When Zr3O [R-3c, #167] is calculated with HSE06, the lowest optical phonon at the zone centre (negative if imaginary) is 121.6 cm⁻¹.
We ran PET-OMat-S (machine-learned potential) on NaAg2AlCl6 [R3, #146] and found that its bulk modulus is 28 GPa.
We ran r2SCAN on Rb2AsOF5 [I4mm, #107] (+0.5% biaxial strain in the (110) plane) and found that its lattice constant a is 5.904 Å, its lattice constant c is 9.037 Å, its density is 3.762 g/cm³, its mean distance to the nearest neighbour is 2.037 Å, its shortest distance from Rb to its first shell of neighbours is 2.993 Å and its longest distance from Rb to its first shell of neighbours is 3.171 Å.
We ran PBEsol on CoNi3Te4O4 [I4mm, #107] and found that its volume is 17.5 Å³/atom.